[DD-r2SCANH with spin-orbit coupling] BaMg4GeSb2 (space group P4/mmm): excess of the least direct gap over the band gap by DD-r2SCANH = 0.03 eV
[DFT-r2SCAN] CrSe (space group P4/nmm): largest atomic moment = 3.41 μB, magnetisation = 0.00 T, size of the spin polarisation at Fermi level = 0.0 %, lead of parallel spins over the best other order = -108 meV per magnetic atom; vs expt.: CrSe (phase not stated): ordered moment 2.9 μB (for Cr, in the basal plane, only the component perpendicular to c; non-collinear umbrella structure, total moment is larger, neutron diffraction)
[DFT-PBE] tetragonal MnPdAu2 (space group #139): density = 14.05 g/cm³, energy above competing phases = -19 meV/atom, cohesive energy = 3.60 eV/atom, states at Fermi level = 0.34 per eV per atom
[DFT-PBE] orthorhombic LaHfTa2N5 (space group #63): density = 11.04 g/cm³, energy above competing phases = 11 meV/atom, cohesive energy = 7.26 eV/atom, states at Fermi level = 0.24 per eV per atom